{"compound": "tetragonal Y3Mo2N6", "space_group": "I4/mmm", "method": "r2SCAN", "interband ε2 (3 eV)": 9.6, "interband ε2 (5 eV)": 7.4}
{"compound": "rhombohedral La3Pt8Al", "space_group": "R3m", "method": "r2SCAN", "mean Bader charge (La) [e]": 1.60, "mean Bader charge (Pt) [e]": -0.75, "mean Bader charge (Al) [e]": 1.19}
{"compound": "NaGdGe2O6", "space_group": "C2/c", "method": "r2SCAN", "hole mass (at 15° from a) [m_e]": 8.2, "hole mass (along b) [m_e]": 10, "hole mass (at 15° from the normal to the ab plane) [m_e]": 26}
{"compound": "orthorhombic K2CdPb", "space_group": "Cmcm", "method": "r2SCAN", "shear modulus [GPa]": 8.3, "Young's modulus [GPa]": 20.9, "Poisson ratio": 0.25, "density [g/cm³]": 4.26, "hydrostatic bulk modulus [GPa]": 14.0, "universal anisotropy index": 1.0}
{"compound": "trigonal Y3Bi2Se", "space_group": "P-3m1", "method": "r²SCAN+rVV10", "states at the Fermi level per eV per atom of its element (Y 4d)": 0.45, "states at the Fermi level per eV per atom of its element (Bi 6s)": 0.004, "states at the Fermi level per eV per atom of its element (Bi 6p)": 0.093, "states at the Fermi level per eV per atom of its element (Se 4p)": 0.046}
{"compound": "Zr3S", "space_group": "Cmcm", "method": "r2SCAN", "colour CIELAB (L*)": 79, "colour CIELAB (a*)": 2, "colour CIELAB (b*)": 2, "colour CIELAB (C*)": 3}
{"compound": "tetragonal Sr5AgZn4", "space_group": "P4/mmm", "method": "r2SCAN", "energy of formation [eV per atom]": -0.2}
{"compound": "rhombohedral HfNb2Cr8Al", "space_group": "R3m", "method": "r2SCAN", "mean interband ε2 from 800 to 2500 nm": 50}
{"compound": "cubic La4IrAl", "space_group": "F-43m", "method": "r2SCAN", "field gradient Vzz (Al) [×10²¹ V/m²]": 0.41, "field gradient's asymmetry (Al)": 0.00, "quadrupole coupling size (Al) [MHz]": 1.44, "highest NQR line (Al) [MHz]": 0.432}
{"compound": "monoclinic NaCr2MoF8", "space_group": "C2/m", "method": "r²SCAN+U", "largest spin moment within a sphere [μB]": 3.06}
{"compound": "hexagonal TiTaAlC", "space_group": "P6_3mc", "method": "r2SCAN", "states at Fermi level with spin-orbit coupling [per eV per atom]": 0.32, "cohesive energy with spin-orbit coupling [eV/atom]": 6.58}
{"compound": "tetragonal Ba2NiN2", "space_group": "I4/mmm", "method": "r²SCAN shifted to the HSE06 gap", "refractive index at 589 nm (across c)": 3.07, "refractive index at 589 nm (along c)": 3.44}